1. low-density a-InGaZnO4 (ρ = 4.75 g/cm³), Zn atom (bonded to 4 O at 1.90 to 2.17 Å), no defects, quench #8: LAK on r2SCAN geometries (remark: such values missed their lab check; a learned potential made the glass) ⁶⁷Zn quadrupolar coupling constant C_Q 34.9 MHz